Simulation summary

According to rev-vdW-DF2, Si2Cl6 adsorbed on Si-terminated Mo3Si(110) precovered with 3.0 N(CH3)2 per nm² (1.35 nm² cell) has a d(Cl–Si) in the adsorbate of 2.05 angstrom and a d(Si–Si) in the adsorbate of 2.35 angstrom.